{"formula": "BN", "case": "N primary knock-on atom (PKA), hexagonal BN structure, bonded to 3 B, 192-atom cell at 0 K, at r2SCAN+rVV10's lattice, kicked about 3° off [11-20], 33° from pointing at a bonded neighbour, on a line that passes 0.1 Å from the N atom 2.5 Å ahead", "xc": "r2SCAN molecular dynamics", "peak kinetic energy of any non-PKA atom (35.7 eV recoil) [eV]": 6.8}
{"formula": "pyridine adsorbed on bare anatase TiO2(001)", "case": "coverage 0.78 × 10¹⁴ cm⁻², molecular state", "xc": "r2SCAN+rVV10", "remark": "the real surface's reconstruction is left out; the surface is metastable, as it has a lower form; a bond of the surface opens", "energy of adsorption, negative when adsorption is favorable [eV]": -1.55}
{"formula": "non-crystalline In-Zn oxide of metal composition In:Zn = 1:5", "case": "O atom (bonded to 1 In and 2 Zn; 2.16 Å from the defect) at an O vacancy (charge +2; the missing O was bonded to 1 In and 3 Zn; nearest metals Zn at 2.0 Å, Zn at 2.2 Å, Zn at 2.5 Å, In at 2.6 Å and In at 3.3 Å)", "xc": "DFT (r2SCAN)", "remark": "such values missed their lab check; a learned potential made the glass", "C_Q (e²qQ/h) of ¹⁷O [MHz]": 5.35, "EFG tensor asymmetry": 0.25}
{"formula": "monoclinic HfO₂", "case": "Cr replacing Hf, q = -1, S = 3/2, without phonon–carrier scattering, n_def = 1×10²⁰ cm⁻³", "xc": "PBEsol (partly with r2SCAN force constants) + T-matrix and Boltzmann transport", "remark": "the same calculation in r2SCAN missed its lab check on dopants that give free carriers; leaves out scattering by the defect's spin or reorientation; the host's anharmonic force constants fit less well than usual", "average defect scattering rate of 1.5 THz phonons from mass contrast alone [ns⁻¹]": 0.56, "average defect scattering rate of 2 THz phonons from mass contrast alone [ns⁻¹]": 1.8, "average defect scattering rate of 3 THz phonons from mass contrast alone [ns⁻¹]": 10, "average defect scattering rate of 4 THz phonons from mass contrast alone [ns⁻¹]": 35, "average defect scattering rate of 6 THz phonons from mass contrast alone [ns⁻¹]": 49, "average defect scattering rate of 8 THz phonons from mass contrast alone [ns⁻¹]": 33}
{"formula": "As dangling bond (back-bonds to one As, one Ga and one In) near Al₂O₃ on In₀.₅Ga₀.₅As(001) with an As-terminated surface", "case": "1.4 Å into the In0.5Ga0.5As from interface 2, the lower As-terminated (001) face of In0.5Ga0.5As against Al2O3, total charge 0, reaction: among the atoms of As-Cl + H2O, a step that breaks As-Cl, Al-O, Al-O and O-H and forms As-O, O-H, O-Al, Al-Cl and Al-O", "xc": "HISS", "remark": "one path at one site in one model; a more direct path may be much lower; an end point may not be fully relaxed; the climb out of an intermediate well exceeds this barrier; more than one step, with one saddle converged; not checked against measurements", "reverse barrier [eV]": 0.50}
{"formula": "F diffusion toward the bulk at the Si/Ti-terminated (131) face of TiSi₂ in the C54 phase", "case": "axes a < b < c, the most weakly bound atom of an adsorbed layer of 9.5 F atoms/nm² (7 per cell), with the others left on the surface, from its most stable site on the surface to that up to 2.15 Å deep", "xc": "rev-vdW-DF2 + harmonic transition-state theory", "remark": "not checked against measurements; metastable, as a structure with a displaced host atom lies lower; rough, as the saddle is mainly a motion of other atoms; the saddle leads to a state with another adatom moved", "log10 k (k in s⁻¹) at 200 °C": -21.0, "log10 k (k in s⁻¹) at 300 °C": -15.2, "log10 k (k in s⁻¹) at 400 °C": -11.1}
{"formula": "SiH₂Cl₂ adsorbed on the clean IrO₂(110) surface", "case": "coverage 0.83 × 10¹⁴ cm⁻², molecular state", "xc": "vdW-DF2", "remark": "the thin slab distorts; at best metastable, as a reacted form is lower in r2SCAN+rVV10", "shortest Cl_ads–Ir_surf bond distance [Å]": 2.60}
{"formula": "aqueous reaction H2F2O2Si2 (SMILES F[Si]1(F)O[SiH2]O1) + H3PO4 → SiF2(OSiH2OH)(OP(O)(OH)2)", "case": "undissociated species, c = 1 mol/L, pure H2O as implicit solvent only", "xc": "LC-ωPBE-D3(BJ)/SMD//B3LYP-D4", "remark": "checked against only a few measurements", "free energy of reaction ΔG_r (T = 25 °C) [kJ/mol]": -95.1}
{"formula": "step MoOF₄* + H* → MoOF₃* + HF* on Mo(110) with a preadsorbed H coverage of 10.7 nm⁻²", "case": "in-plane cell area 1.12 nm²", "xc": "rev-vdW-DF2", "remark": "this method missed its lab check on clean surfaces' barriers; the barrier may be too high, as the path starts above the reactants' lowest state; the barrier may be too low, as DFT didn't follow the whole path", "activation barrier with respect to the separately adsorbed reactants [eV]": 1.68}
{"formula": "reaction Zr(CH3CH(CH2)CH3)I3* → Zr(CH3C(CH2)CH3)I3* + H* on Al-terminated D023-ZrAl3(110)", "xc": "RPBE//rev-vdW-DF2", "remark": "this method puts whole depositions too far uphill", "energy of reaction with all species adsorbed separately [eV]": 0.20}
{"formula": "HfO₂ (amorphous) on MoS₂ (monolayer)", "case": "O atom (bonded to 3 Hf at 1.98 to 2.20 Å; 2.4 Å from the defect's centre; 2.6 Å into the amorphous HfO2 from the interface) at an O dangling bond (backed by three Hf) (charge -1; 1.5 Å into the amorphous HfO2 from the interface) in a stack", "xc": "HSE06 ΔSCF on HSE06+D3(BJ) geometries", "remark": "atoms' shifts narrowly missed their lab check; one small model of the interface", "ΔBE (O 1s, same atom, with defect minus without) [eV]": -0.22}
{"formula": "amorphous-phase TiSi₂O₆", "case": "one Cl2 molecule, at one cell's bottleneck, in a ring of 4 Ti, 5 Si and 9 O atoms, centred 2.2 Å from the nearest atom of the undisturbed glass, closest contact Cl to O 2.61 Å, at the transition state", "xc": "r2SCAN+rVV10", "remark": "a learned potential made the glass; bonds of the glass change; for the intact gas, which may also react with the glass; counted from a lower form of the glass; a lower path may be missing", "QTAIM charge of the molecule [e]": -0.02, "intramolecular bond distance [Å]": 1.949, "maximum atomic displacement of the glass [Å]": 0.81, "E_strain (glass) [eV]": 1.09}
{"formula": "(La, Mo)-codoped t-ZrO₂ (P42/nmc) with dopants on 12.5% and 6.25% of cation sites, respectively", "case": "zero stress, one Zr₂₆La₄Mo₂O₆₄ special quasirandom structure (SQS)", "xc": "r2SCAN+rVV10", "remark": "not checked against measurements; the tetragonal cell is distorted, and is tetragonal only on average", "computed bandgap energy (counting any defect levels) [eV]": 2.55}
{"formula": "isolated Pt adatom on Cu(100) under 3% biaxial tensile strain", "xc": "transition-state theory on RPBE with r2SCAN+rVV10's prefactor", "remark": "not checked against measurements; the prefactor is assumed, and may be tenfold off", "per-path rate constant for adatom exchange with a surface atom at 25 °C [s⁻¹]": 53000, "per-path rate constant for adatom exchange with a surface atom at 100 °C [s⁻¹]": 1.9e+06, "per-path rate constant for adatom exchange with a surface atom at 250 °C [s⁻¹]": 1.1e+08, "per-path rate constant for adatom exchange with a surface atom at 400 °C [s⁻¹]": 1e+09}
{"formula": "amorphous InGaZnO_x (In/Ga/Zn molar ratio 1/1/4)", "case": "O atom (bonded to 1 In, 2 Ga and 1 Zn; 3.87 Å from the defect) at interstitial H (charge -1; as a hydroxyl; nearest metals Zn at 2.4 Å, Ga at 2.6 Å, Zn at 2.6 Å, Ga at 2.7 Å and Zn at 2.8 Å)", "xc": "LAK on r2SCAN geometries", "remark": "such values missed their lab check; a learned potential made the glass; the structure isn't a minimum in HSE06; it may ionize in a larger cell; metals trap two of the electrons, and in HSE06 such forms are almost never as stable as charge +1; includes a lasting rearrangement of the glass", "C_Q (e²qQ/h) of ¹⁷O [MHz]": -0.78}
{"formula": "the gas-phase ligand exchange Ta((CH3)3CN)(N(CH3)2)3 + BH3 → TaH((CH3)3CN)(N(CH3)2)2 + BH2N(CH3)2", "xc": "ωB97X-D3(BJ)", "first reactant's reacting Ta–N bond length [Å]": 2.00, "Mayer bond order in reactant 1 of the Ta–N bond involved in the reaction": 1.06, "Ta Hirshfeld charge (first reactant) [e]": 0.67, "bond distance d(B–H) (reactant 2, reacting bond) [Å]": 1.20, "Mayer bond order (MBO) of the reactive B–H bond in the second reactant": 0.98, "q_Hirshfeld(B) in reactant 2 [e]": 0.18}
{"formula": "amorphous InGaZnO_x (In/Ga/Zn molar ratio 2/1/3)", "case": "O atom (bonded to 3 In and 1 Zn; 3.12 Å from the defect) at interstitial H (charge +1; as a hydroxyl; nearest metals In at 2.4 Å, Zn at 2.4 Å, Zn at 2.5 Å, Zn at 2.6 Å and Zn at 2.7 Å)", "xc": "HSE06 on r2SCAN geometries", "remark": "such values missed their lab check; a learned potential made the glass", "C_Q (e²qQ/h) of ¹⁷O [MHz]": 2.11}
{"formula": "the reaction Si3H8* → SiH3SiHSiH3* + H* on Ni/Si-terminated NiSi(111) precovered with 1.9 dmap per nm²", "case": "1.54 nm² cell, dmap: 1-dimethylamino-2-propoxide", "xc": "harmonic transition-state theory on optB88-vdW//rev-vdW-DF2", "remark": "the same calculation in rev-vdW-DF2 missed its lab check on clean surfaces' barriers; an adsorbed state may be short-lived; it may split as it lands; the layer has a lower arrangement that the search missed", "log₁₀ of the forward rate constant k_f (s⁻¹) at 200 °C": 8.7, "log₁₀ of the forward rate constant k_f (s⁻¹) at 300 °C": 9.2, "log₁₀ of the forward rate constant k_f (s⁻¹) at 400 °C": 9.5}
{"formula": "amorphous In-Ga oxide (In:Ga = 2:1)", "case": "O atom (bonded to 3 In and 1 Ga; 3.17 Å from the defect) at an O vacancy (charge 0; the missing O was bonded to 2 In and 1 Ga; nearest metals In at 1.6 Å, Ga at 1.7 Å, In at 2.6 Å, In at 3.3 Å and In at 3.6 Å)", "xc": "DFT (r2SCAN)", "remark": "such values missed their lab check; a learned potential made the glass", "C_Q (e²qQ/h) of ¹⁷O [MHz]": 1.15, "EFG tensor asymmetry": 0.46}
{"formula": "K on Ru's site in amorphous Ru37Ta37N26", "case": "mean over sites", "xc": "RPBE on r2SCAN geometries", "remark": "not checked against measurements; a learned potential made the glass; some hops differ from the host atom's; only 1 site gave a value; sites were chosen for an easy hop of the host's atom", "vacancy binding energy, E_b, with a neighbouring Ru vacancy (positive if attractive) [eV]": 0.80}
{"formula": "initially clean TiN(100) with 5.6/nm² of its N exchanged for O", "case": "recoil ejection of TiO from the surface, kick away from the surface along its normal, on TiO as a whole incl. bridging ligands, 3 Ti-N, 1 Ti-O and 4 O-Ti anchoring bonds, Ti 0.27 Å below the topmost atom, 0.71 nm² cell, 0 K", "xc": "r2SCAN molecular dynamics", "remark": "not checked against measurements; the threshold for a recoil of one of its atoms alone could be quite different", "min. recoil energy required for ejection [eV]": 10.9, "ratio of threshold recoil energy to frozen-atom removal energy": 0.93}
{"formula": "AlRu", "sg": "Pm3̄m, cubic", "case": "fluorine atoms randomly occupying ruthenium lattice sites, 11.8 defects per 100 lattice sites, i.e. 24% of the Ru sublattice", "xc": "DFT-PBEsol", "remark": "the lattice partly rebuilt itself on relaxing", "typical F–F nearest-neighbor distance [Å]": 2.36, "typical d_NN(F→Ru) [Å]": 2.43, "typical d_NN(F→Al) [Å]": 1.88, "typical Ru–Ru nearest-neighbor distance [Å]": 2.91, "typical d_NN(Ru→Al) [Å]": 2.51, "typical Al–Al nearest-neighbor distance [Å]": 2.87}
{"formula": "elementary step Ir(MeNC(Me)NMe)(CO)₂* → Ir(CH₃NC(CH₃)NCH₂)(CO)₂* + H* on a CH₃-precovered (6.2 nm⁻²) Ir(111) slab", "case": "1.61 nm² cell, Me-amd: N,N'-dimethylacetamidinate", "xc": "RPBE//rev-vdW-DF2", "transition-state energy relative to the gas-phase reactant [eV]": 2.43, "ΔΔE_TS (covered − clean, each vs. gas phase) [eV]": 2.62}
{"formula": "non-crystalline In-Ga oxide of metal composition In:Ga = 1:1", "case": "In atom (bonded to 6 O; 3.74 Å from the defect) at an O vacancy (charge 0; the missing O was bonded to 3 In and 1 Ga; nearest metals In at 1.6 Å, In at 2.0 Å, Ga at 2.4 Å, In at 2.4 Å and In at 3.7 Å)", "xc": "DFT (r2SCAN)", "remark": "such values missed their lab check, which had only other elements; a learned potential made the glass", "¹¹⁵In quadrupole coupling C_Q (eQV_zz/h) [MHz]": 325, "EFG tensor asymmetry": 0.65}
{"formula": "α-cristobalite SiO₂(101) slab bearing 4.9 single silanols (≡Si-OH) per square nanometer of surface", "case": "band of the bend of OH bonded to Ru and Si (mixed with the rock of CH3 bonded to C; one mode per cell) at the reacting site after the step O-H* + Ru(EtCp)(dmpd) → O-Ru(dmpd)* + EtCpH (dmpd = 2,4-dimethylpentadienyl), in-plane cell area of 1.6 nm²", "xc": "rev-vdW-DF2", "remark": "such values missed their lab check in r2SCAN+rVV10; the product may have lower forms", "harmonic vibrational frequency [1/cm]": 1026}
{"formula": "clean Ni(111)", "case": "ordered monolayer of the phosphonic acid C10H6F17O3P (R-PO(OH)2 → RPO3H* + ½ H2, R = 1H,1H,2H,2H-perfluorodecyl), 3.21 molecules/nm², 1 per cell", "xc": "rev-vdW-DF2", "remark": "this kind of calculation missed its lab check; such changes were mostly too negative", "Φ_coated − Φ_uncoated [eV]": 0.18}
{"formula": "shorted FeCAP made of (001)-oriented Pca21 Hf₀.₅Zr₀.₅O₂ and W(110) electrodes", "case": "8 cation layers thick, ordered alloy under +1% biaxial strain, bcc W strained to match the film, abrupt interfaces, single domain, polarization relative to cubic fluorite", "xc": "PBEsol on r2SCAN+rVV10 geometries", "remark": "the same calculation in r2SCAN+rVV10 missed its lab check; includes any change in the interface's bonding", "electron barrier change ΔΦ_n upon polarization switching (away from the electrode minus toward it) [eV]": -0.50}
{"formula": "interstitially incorporated C close to where the Al₂O₃ film meets the 4H-SiC(0001) substrate", "case": "1.7 Å into amorphous Al₂O₃ from interface 2 (C face, (0001̄), of 4H-SiC), bonded to 1 Al + 2 O at charge 0 and to 2 Al + 1 O at charge -4", "xc": "DFT (r2SCAN)", "remark": "one site in one model; shallow levels aren't counted; includes a wider rearrangement of the stack; its rebonding leaves an atom further out short of a bond; involves a charge that breaks a bond of the interface's own; the defect moves or rebonds away from this site", "lowest-formation-energy charge state with the Fermi level at the valence band edge of 4H-SiC [e]": 0.00, "equilibrium defect charge with E_F aligned to the bottom of the conduction band of 4H-SiC [e]": -4}
{"formula": "β-Si₃N₄(0001) with 6.0 NH₂/nm² and 6.0 NH/nm²", "case": "band of the scissor of NH2 bonded to two Si (one mode per cell) at the reacting site before the step N-MoF5* + N2H4 → N-MoF4(NHNH2)* + HF (earlier: MoF6 binds at N-H and loses F as HF; one surface proton had also moved), in-plane cell area of 1.5 nm²", "xc": "DFT-PBEsol", "remark": "not checked against measurements; rough, from few k-points", "per-cell infrared absorption intensity summed over x and y in the surface plane [km/mol]": 98}
{"formula": "1T-HfS₂", "sg": "P3̄m1, trigonal", "case": "K replacing Hf, under the most favourable growth conditions for the dopant, Δμ_K = -2.61 eV and Δμ_Hf = -5.1 eV relative to the elemental phases", "xc": "r2SCAN+rVV10 with HSE06 band edges", "remark": "a lower state may be missing; not converged with the cell's size; not checked against measurements", "formation energy (charge -2, Fermi level at VBM) [eV]": 5.70}
{"formula": "NiSi₂", "sg": "Fm3̄m, cubic", "case": "K replacing Si", "xc": "PBEsol on r2SCAN geometries", "remark": "not checked against measurements", "dissolution energy of K with elemental bulk K and Si as reference states [eV]": 4.41}
{"formula": "second transition state in the aqueous cleavage of the Si-N bond of Si(CH₃)(OH)₂-NHSiH₃ (a cluster model of SiCN) by OH⁻ with N(CH₃)₄⁺", "case": "3 further explicit waters, etchant at 1 mol/L, its parts already together, associative path; at this point: Si-N breaks and H transfer", "xc": "B3LYP-D4/C-PCM", "Si-N bond distance (bond to the leaving group) [Å]": 1.977, "magnitude of the imaginary wavenumber [1/cm]": 1087}